With r2SCAN, we obtain for Sn at the coincidence interface of Cu(111) with C-terminated 3C-SiC(-1-1-1) (one solute atom per 0.72 nm², matched at 13:9 surface cells, rotated by 13.9°, SiC strained by -1.4% and -1.4%) (remark: not checked against measurements; an idealized interface, with no sites tried inside the SiC) a solute segregation energy to the free Cu fracture surface relative to a substitutional site in bulk Cu (negative if bound) of -1.51 eV.